DFT results

r2SCAN shifted to the HSE06 gap run on monoclinic Na2Cr2PuS6 [C2/m] finished: refractive index at 589 nm normal to the ab plane = 2.39, real part of the refractive index for E ∥ a at 589 nm = 2.95, b-axis refractive index at 589 nm = 2.98
r2SCAN+rVV10 shifted to the HSE06 gap run on trigonal AsSeCl [P3m1] finished: refractive index perpendicular to the c axis at 589 nm = 4.09, c-axis refractive index at 589 nm = 3.34
r2SCAN shifted to the HSE06 gap run on triclinic BaHf15O31 [P1] finished: n (λ = 589 nm, E at 42° to b) = 2.07, refractive index at 589 nm at 54° to the c axis = 2.11, refractive index at 589 nm at 36° to the c axis = 2.12
r2SCAN+rVV10 shifted to the HSE06 gap run on monoclinic RbKCrS3 [C2/c] finished: refractive index at 589 nm in a direction 30° from the a axis = 2.26, refractive index at 589 nm at 46° to the c axis = 2.48, b-axis refractive index at 589 nm = 3.11
r2SCAN shifted to the HSE06 gap run on orthorhombic Li2CuO2 [Immm] finished: real part of the refractive index for E ∥ a at 589 nm = 2.01, b-axis refractive index at 589 nm = 1.75, c-axis refractive index at 589 nm = 1.95
r2SCAN+rVV10 shifted to the HSE06 gap run on AgGaGeSe4 [I-4] finished: refractive index perpendicular to the c axis at 589 nm = 3.12, c-axis refractive index at 589 nm = 3.07
r2SCAN+rVV10 shifted to the HSE06 gap run on hexagonal InF [P63/m] finished: refractive index perpendicular to the c axis at 589 nm = 2.93, c-axis refractive index at 589 nm = 5.22
r2SCAN+rVV10 shifted to the HSE06 gap run on RbNaPu2Cl8 [P2/m] finished: refractive index at 589 nm in a direction 36° from the a axis = 1.62, b-axis refractive index at 589 nm = 1.69, refractive index at 589 nm at 40° to the c axis = 1.70
r2SCAN shifted to the HSE06 gap run on tetragonal K2NaTcO4 [I-4] finished: refractive index perpendicular to the c axis at 589 nm = 2.06, c-axis refractive index at 589 nm = 1.95
r2SCAN+rVV10 shifted to the HSE06 gap run on orthorhombic UP2S7 [Fddd] finished: real part of the refractive index for E ∥ a at 589 nm = 2.28, b-axis refractive index at 589 nm = 2.31, c-axis refractive index at 589 nm = 2.39
r2SCAN shifted to the HSE06 gap run on AgMg2PuO6 [R3] finished: refractive index perpendicular to the c axis at 589 nm = 3.91, c-axis refractive index at 589 nm = 4.79
r2SCAN+U shifted to the HSE06 gap run on monoclinic Mg2FeSbO6 [P21/m] finished: refractive index at 589 nm in a direction 25° from the a axis = 2.00, refractive index at 589 nm at 26° to the c axis = 2.03, b-axis refractive index at 589 nm = 2.08